With PBEsol, we obtain for Ba2LuPO6 (space group Fm-3m) (+1.6% biaxial strain in the (001) plane) an energy relative to the unstrained cell of 6.102 meV/atom and a mean in-plane stress, positive in tension of 4.777 GPa. With HSE06, we obtain for Ta$_{3}$WCo$_{2}$ (space group No. 42) (+0.75% (001) biaxial strain) a calculated band gap of 0.00 eV. Calculations on Zr$_{4}$NiGa (space group No. 97) with r2SCAN yield a density of states within about 0.2 eV of the Fermi level of 1.056 states/eV per atom, a Drude plasma energy (mean over directions) of 2.653 eV, a Drude plasma energy (in the basal plane) of 2.317 eV, a Drude plasma energy (along c) of 3.221 eV, a resistivity times mean free path, ρλ (mean over directions) of 17.69 10⁻¹⁶ Ω m² and a resistivity times mean free path, ρλ (in the basal plane) of 21.17 10⁻¹⁶ Ω m². Calculations on Ca$_{2}$Rh$_{2}$Mg (space group No. 71) with PET-OMAD-S (machine-learned potential) yield a volume of 20.8 Å³ per atom. Calculations on ordered Mg$_{0.5}$Zn$_{0.5}$S$_{0.5}$Se$_{0.5}$ (space group No. 160) (-0.8% (10$\bar{1}$0) biaxial strain) with LDA yield an energy relative to the unstrained cell of 0.831 meV/atom and a mean in-plane stress, positive in tension of -0.750 GPa. Calculations on CaRhCoP2 (space group I-4m2) (+3% shear strain between [110] and [001]) with HSE06 (remark: doubtful: the cells may differ in a second way, such as a distortion that only some of them made, so their differences needn't come from the stated change) yield a magnetic moment of 0.32 μB per atom. With r2SCAN, we obtain for PbSnSe2 (space group P4/mmm) (+1.6% biaxial strain in the (001) plane) (remark: without LO-TO splitting) a highest zone-center phonon of 91 cm⁻¹. Calculations on Sc$_{2}$In$_{2}$N (space group No. 166) with optPBE-vdW yield a density of states within about 0.2 eV of the Fermi level of 0.601 states/eV per atom. With HSE06, we obtain for MnHfBr6 (space group R-3) a calculated band gap of 3.63 eV. Calculations on TaTi$_{4}$Al$_{5}$ (space group No. 123) with SevenNet-0 (machine-learned potential) yield a volume of 16.4 Å³ per atom. With HSE06, we obtain for ordered ScAs$_{0.25}$Sb$_{0.75}$ (space group No. 65) a bulk modulus of 76 GPa. With WC, we obtain for Y$_{2}$IrAgC (space group No. 123) a density of states within about 0.4 eV of the Fermi level of 0.373 states/eV per atom.